DFT results

ωB97M-V//ωB97X-D3(BJ) predicts that the gas-phase dissociative electron attachment e⁻ + IrMe(CO)2 → Ir(CO)2⁻ + CH3 (remark: not checked against measurements; unsure, as CCSD(T) disagrees) has a reaction threshold energy from thermochemistry at 0 K of 0.62 eV.
r2SCAN ΔSCF on r2SCAN+rVV10 geometries gives a C atom (bonded to H, 2 C and Zr; one of 5 alike) of intact adsorbed ZrCp(NMe2)3 on uncovered (111) face of iridium (adsorbed at a surface density of 0.98 × 10¹⁴ per cm²) (remark: its lab check passed, but had no case like this; at best metastable, as a reacted form is lower; the hole is probably overscreened in this small cell; a charge-transfer final state, so the main line may lie higher) a C 1s binding energy (referenced to the Fermi level, calibrated to one measured line) of 285.00 eV.
ωB97M-V//ωB97X-D3(BJ) predicts that IrF⁻ formation by electron attachment to gas-phase IrHF with loss of a neutral hydrogen atom (remark: not checked against measurements; a ground state's spin is unsure) has a reaction threshold energy from thermochemistry at 0 K of 1.24 eV.
r2SCAN+rVV10//rev-vdW-DF2 gives Ti(NH)Cl2* → Ti(NH)Cl* + Cl* on N/Ti-terminated TiN(100) (remark: this method puts whole depositions too far uphill) a reaction energy with each species adsorbed separately of 0.87 eV.
r2SCAN+rVV10//rev-vdW-DF2 gives the surface reaction CCCC_ads → CCC_ads + C_ads over Rh(211) (remark: the same calculation in rev-vdW-DF2 missed its lab check; the slab's lower magnetic state isn't used) an E_a from the adsorbed reactant of 1.16 eV.
rev-vdW-DF2 predicts that star-C4 adsorbed on Si-terminated CoSi2(111) (star-C4: three bare carbon atoms around a fourth) has a net adsorbate charge (Bader partitioning of the electron density) of -2.78 e, an adsorbate-induced work function change, one adsorbate per 1.12 nm² of -0.04 eV and a highest unscaled harmonic adsorbate frequency ω_max of 1149 cm-1.
GGA-PBEsol gives the band of the rock of CH3 bonded to O (6 modes per cell) at the reacting site after the step O-H* + Hf(OMe)4 → O-Hf(OMe)3* + MeOH on α-cristobalite SiO2(101) with a single-silanol density of 4.9 nm⁻² (cell covering 1.6 square nanometres) (remark: not checked against measurements; the product may have lower forms) an IR band intensity per simulation cell (electric field along the surface normal) of 6.7 km/mol.
rev-vdW-DF2//r2SCAN+rVV10 predicts that methoxo(methyl)bis(methylcyclopentadienyl)hafnium adsorbed on a full inhibitor layer of ethanol (bound by EtOH → C2H5O* + ½ H2; 5.7 per nm²) on clean (0001) facet of Ru (cell footprint 1.57 nm²) (remark: not checked against measurements) has an E_ads of the molecule (negative = bound) of -0.52 eV.
r2SCAN meta-GGA predicts that an O atom (bonded to 2 In, 1 Ga and 1 Zn; 3.17 Å from the defect) at an O vacancy (charge 0; the missing O was bonded to 3 In and 1 Ga; nearest metals In at 1.5 Å, In at 1.9 Å, Ga at 2.4 Å, In at 2.8 Å and Zn at 3.2 Å) in amorphous In-Ga-Zn oxide (In:Ga:Zn = 2:1:1) (remark: not checked against measurements; a learned potential made the glass; includes a lasting rearrangement of the glass; with the core hole its sign may differ) has an O 1s binding energy shift without final-state effects, relative to the O average in the defect-free film of 0.13 eV and an initial-state O 1s core-level shift (CLS) from the same atom's binding energy in the pristine structure of -0.17 eV.
r2SCAN+rVV10 gives a parallel bilayer of trigonal prismatic MoS2 with metal over metal and anion over anion (compressive normal stress of 0.5 GPa across the layers, letters run bottom to top, capital letters denote anions) (remark: not checked against measurements) a relative enthalpy ΔH with respect to AbA BcB stacking of 84.37 meV per unit cell and a d_int (distance between the layers' facing atomic planes) of 3.624 Å.
harmonic transition-state theory on optB88-vdW//rev-vdW-DF2 predicts that the reaction cyclo[CH(SiCl)CHCHCHCH]* → (Cp)* + SiCl* on Si/Ti-terminated C54-TiSi2(131) (axes a < b < c) (remark: the same calculation in rev-vdW-DF2 missed its lab check on barriers; an earlier saddle may be higher) has a lg(k_fwd/s⁻¹) at 200 °C of 11.8, a lg(k_fwd/s⁻¹) at 300 °C of 12.1, a lg(k_fwd/s⁻¹) at 400 °C of 12.3 and a log10(k_rev/s⁻¹) at 300 °C, per site at unit coverages of 2.6.
r2SCAN with HSE06 band edges gives substitutional H on the N site in ordered In0.125Al0.875N (space group Cm, monoclinic) (an ordered alloy, on the 4b site with 3 Al + 1 In neighbours at a mean 1.92 Å, with chemical potentials relative to the elements of -0.71 eV for H and -0.2 eV for N) (remark: not checked against measurements) a charge-state +2 formation energy (E_F at the VB maximum) of -0.18 eV, a charge-state +1 formation energy (E_F at the VB maximum) of 2.35 eV, a charge-state 0 formation energy (E_F at the VB maximum) of 4.85 eV, a charge-state -1 formation energy (E_F at the VB maximum) of 9.48 eV, a charge-state -2 formation energy (E_F at the VB maximum) of 14.57 eV and a defect formation energy E^f for a mid-gap Fermi level of 4.35 eV.
PBEsol ΔSCF on r2SCAN+rVV10 geometries predicts that an O atom (in C5MoO5; bonded to C; one of 5 alike) of reacted Mo(CO)6 (split into C5MoO5 (on Al and Ni) and CO (on Ni)) on bare NiAl (110) substrate (adsorbed at a surface density of 1.08 × 10¹⁴ per cm²) (remark: its lab check passed, but had no case like this; other products may be lower) has an O 1s binding energy (referenced to the Fermi level, calibrated to one measured line) of 532.50 eV.
HSE06+D3(BJ)//r2SCAN+rVV10 predicts that Ni_4 cluster on the clean AlN(10-10) surface (unreacted adsorbed state) (remark: the same calculation in r2SCAN+rVV10 missed its lab check; the flat form isn't level) has an energy of the heaped or upright form less the flat-lying form of 0.11 eV.
HSE06 on r2SCAN geometries gives a Ga atom (bonded to 4 O; 3.96 Å from the defect) at an O vacancy holding two H (charge 0; as two H on metals; the missing O was bonded to 3 In and 1 Ga; nearest metals Ga at 1.9 Å, In at 2.3 Å, In at 2.4 Å, In at 2.8 Å and In at 3.6 Å) in low-density amorphous structure of InGaZnO4 at 5.53 grams per cubic centimetre (remark: such values missed their lab check; a learned potential made the glass; includes a lasting rearrangement of the glass) a NQCC C_Q for Ga-71 of 11.3 MHz.
rev-vdW-DF2 predicts that an ordered monolayer of the phosphonic acid C18H39O3P (R-PO(OH)2 → RPO3H* + ½ H2, R = octadecyl) on clean Ag(111) single-crystal surface (areal density 4.63 nm⁻², 1-molecule supercell) (remark: this kind of calculation missed its lab check) has a monolayer thickness d between the uppermost atoms of the uncoated substrate and of the molecules, neglecting H of 21.3 Å.
PBEsol on rescaled r2SCAN geometries gives an added hydrogen atom in amorphous Ta36Si14N50 (in one cell, at the highest saddle of the easiest endless path, with nearby atoms Si 1.56, Ta 1.81, Ta 1.84 Å away, without zero-point energy) (remark: not checked against measurements; for H in metallic glasses such barriers are mostly above the measured ones; a learned potential made the glass) an E_a for permeation from H2(g) per atom of 1.36 eV and an activation energy for diffusion Q_d of 2.16 eV.
harmonic transition-state theory on rev-vdW-DF2 gives the reaction CH2CH(CH2)O* + O* → CH2CH(CH)O* + OH* on Mo(111) (remark: this method missed its lab check on barriers) a common logarithm of the rate constant of the forward reaction in s⁻¹ per site, at 200 °C and unit coverages of 0.5, a common logarithm of the rate constant of the forward reaction in s⁻¹ per site, at 300 °C and unit coverages of 2.7, a common logarithm of the rate constant of the forward reaction in s⁻¹ per site, at 400 °C and unit coverages of 4.2 and a log10(k_rev/s⁻¹) at 300 °C, per site at unit coverages of 5.8.
r2SCAN+rVV10 gives H-saturated Si(111) (one H bonded to each top Si atom) after 2.6 HCl per nm² have been adsorbed (simulation cell with a 1.15 nm² cross-section parallel to the surface) (remark: a rebuilt layer, which a real surface needn't reach; this method missed its lab check on level shifts) a VBM position of the slab on the absolute vacuum scale of -5.35 eV and a vacuum-aligned CBM energy of the slab of -3.93 eV.
r2SCAN with semicore states gives a Zn atom (bonded to 4 O at 1.95 to 2.08 Å) in amorphous In-Ga-Zn oxide (In:Ga:Zn = 1:1:2) (defect-free, quenched sample 5) (remark: such values missed their lab check; a learned potential made the glass) a C_Q(⁶⁷Zn) of -20.5 MHz.
r2SCAN+rVV10 gives Se-site P in free-standing 2H-WSe2 single layer a stable charge state at midgap Fermi level of -1 e.
r2SCAN-D4//ωB97X-D3(BJ) gives the gas-phase oxidative addition IrCp(CO) + HI → IrHCpI(CO) (remark: the same calculation in ωB97M-V missed its lab check on transition metals' reaction enthalpies; strong spin-orbit coupling is left out) an enthalpy change from reactants to products at 298 K of -276.9 kJ mol⁻¹.
ωB97X-D3(BJ) predicts that gaseous WS3 (name: tungsten trisulfide) has a W–S distance (center to ligand) of 2.112 Å and a ∠S–W–S of 109 °.
RPBE//r2SCAN+rVV10 predicts that the reaction In(CF3COO)* + CF3COOH(g) → In(CF3COO)2* + H* (on O) at a top In atom (originally bonded to 5 O) on clean (111) surface of bixbyite In2O3 (simulation cell with a 1.78 nm² cross-section parallel to the surface) (remark: not checked against measurements; a state may be metastable) has a reaction energy of the ligand's uptake of -0.22 eV.
scalar-relativistic LDA predicts that the Rh–Pb pair (neutral atoms, isolated) (classical trajectories on the repulsive branch of the lowest potential curve found, at the stated c.m. energy) (remark: not checked against measurements) has a momentum transfer cross-section σ_mt at a collision energy of 100 eV of 5.62 Å², a momentum transfer cross-section σ_mt at a collision energy of 300 eV of 3.71 Å², a momentum transfer cross-section σ_mt at a collision energy of 1000 eV of 2.14 Å² and a momentum transfer cross-section σ_mt at a collision energy of 3000 eV of 1.20 Å².
CCSD(T)//ωB97X-D3(BJ) gives the gas-phase dissociative electron attachment e⁻ + SiH2(NMe2)2 → SiH(NMe2)2 + H⁻ (remark: not checked against measurements) a reaction threshold energy from thermochemistry at 0 K of 3.20 eV.
r2SCAN+rVV10//rev-vdW-DF2 gives the conversion of adsorbed WOCl4 and adsorbed silicon into adsorbed WOCl3 and adsorbed SiCl on W(110) (remark: the same calculation in rev-vdW-DF2 missed its lab check; the barrier may be far too high, as the path may not begin at the reactant's lowest pose) an activation barrier with respect to the separately adsorbed reactants of 0.84 eV.
r2SCAN+rVV10 predicts that a free-standing HfO2 slab (parent phase: polar orthorhombic Pca21, orientation: (101), cation layers: 12) (P ∥ c, 3 H2O(ads) per face and 1 H⁺ transferred (+ face → − face) per 36 Å² cell) (remark: not checked against measurements) has an average bond length of 3-fold coordinated O at the negative polar surface of 2.11 Å, an average partial charge (Bader) of O with cation coordination number 3 at the negative polar surface of -1.31 e, an avg. OH–cation bond length (OH bound to 1 cation, negative polar face) of 2.05 Å, an average Bader charge of OH coordinated to 1 cation on the negatively polarized surface of -0.69 e, an average M–OH distance for OH bridging 2 metal centers on the P− side of 2.20 Å and a mean Bader charge on OH bonded to 2 cations at the negative polar face of -0.70 e.
r2SCAN+rVV10 predicts that CoCp2 adsorbed on hydroxylated wurtzite ZnO(10-10), with 3.0 terminal OH, 3.0 bridging OH and 3.0 H2O per nm² (non-dissociative adsorption, θ = 0.75 nm⁻²) (remark: the gap nearly closes, so it's sensitive to the cell and method) has a minimum nonbonded H(ads)···Zn(surf) distance of 2.78 Å, a maximum change in Co–C bond length upon adsorption of -0.071 Å and a maximum change in C–C bond length upon adsorption of 0.020 Å.
DLPNO-CCSD(T)/CBS//B3LYP-D4 plus ωB97M-V/SMD solvation gives H3PO4-induced splitting of Si(OH)2F-OSiH3 (SiO2 model cluster) at its Si–O bond under aqueous conditions (associative pathway, 3 additional explicit waters, etchant concentration 1 mol/L) (remark: this method missed its lab check) an activation free energy at 25 °C (largest rise from the reactants or any earlier minimum) of 81.2 kJ mol⁻¹ and a log10(k_Eyring/s⁻¹) per bond at 25 °C with 1 mol/L etchant of -1.4.
HSE06 ΔSCF on r2SCAN geometries predicts that C on O's site next to interstitial H in monoclinic ZrO2 (space group P21/c) (charge +1, on the O site with 3 Zr at 2.05 to 2.16 Å, atom: C with 1 H at 1.09 Å, 1 O at 1.50 Å and 3 Zr at 2.20 to 2.83 Å, part of the defect) (remark: such values missed their lab check) has a ΔE_B(C 1s) relative to C_i (q = +4) of -8.94 eV.
r2SCAN+rVV10 predicts that polar o-HfO2 with 50% of the cations replaced by Zr (stress-free, Hf16Zr16O64 SQS supercell, one configuration) has a mean static dielectric constant at fixed strain of 22.9, a long-axis (a) static dielectric constant, strain-clamped of 20.0, a static dielectric tensor component ε_22 at constant strain of 24.8 and a κ along the polar axis c (static, fixed strain) of 23.8.